Simulation summary

- Al4TeSe2S (P3), -1% biaxial strain in the (0001) plane: HSE06@PBE computed bandgap energy 1.86 eV
- InC (Fm-3m, #225): PET-OMAD-S (machine-learned potential) compression modulus 153 GPa
- YInN2 (P4/mmm): GGA-PBEsol minimum optical phonon frequency ω_min at the Γ point (imaginary modes negative) 115.1 cm⁻¹
- NiZnSn2 (P-3m1, #164), pressurized to 2.5 GPa: GGA-PBEsol near-Fermi-level density of states (DOS, window half-width ≈ 0.2 eV) 0.370 states/eV per atom, Fermi velocity averaged over the Fermi surface 9.152 10⁵ m/s
- CrVP2 (Imm2, #44): GGA-PBE near-Fermi-level density of states (DOS, window half-width ≈ 0.2 eV) 0.623 states/eV per atom, Fermi velocity averaged over the Fermi surface 2.804 10⁵ m/s
- Ge4Si (Imma, #74), -2% biaxial strain parallel to (010): SevenNet-l3i5 (machine-learned potential) energy difference ΔE with respect to the unstrained lattice 7.253 meV atom⁻¹, average in-plane normal stress (+ tensile, − compressive) -2.553 GPa
- α-lithium aluminate (R-3m, #166), biaxially strained by +2% in the (0001) plane, cell otherwise fixed: GGA-PBE computed direct band gap 5.759 eV
- As3In2GaSe6Te3, ultrathin sheet, at the lattice parameters of Sb3In2GaSe6Te3: HSE computed bandgap energy 1.22 eV
- LiVNBr (P-6m2, #187): PBE+D3(BJ) volume per atom 12.4 A^3/atom
- KHF2 (I4/mcm), +1.5% uniaxial strain along [100], other dimensions held: PET-OMat-S+D3(BJ) (machine-learned potential) energy difference ΔE with respect to the unstrained lattice 0.515 meV atom⁻¹, uniaxial stress σ (positive in tension) 0.777 GPa
- BaSrHf2O6 (I4/mmm): MACE-MPA-0 (machine-learned potential) volume per atom 14.5 A^3/atom
- KEuPd5Cu5 (Cmm2, #35): r²SCAN volume per atom 16.9 A^3/atom
- FeB2N3 (R32, #155), biaxially strained by -2.4% in the (0001) plane, cell otherwise fixed: rev-vdW-DF2 largest local magnetic moment (spin contribution) 0.686 μ_B, energy difference ΔE with respect to the unstrained lattice 23.44 meV atom⁻¹, average in-plane normal stress (+ tensile, − compressive) -18.09 GPa
- MnCoNi6 (P4/mmm, #123), +1.6% biaxial strain parallel to (001): AM05 total magnetic moment per atom 1.10 μ_B/atom
- YScIn2N4 (R-3m): PET-OMAD-S+D3(BJ) (machine-learned potential) volume per atom 12.3 A^3/atom
- Cr2AlNbTe6 (R3, #146): LAK total magnetic moment per atom 0.38 μ_B/atom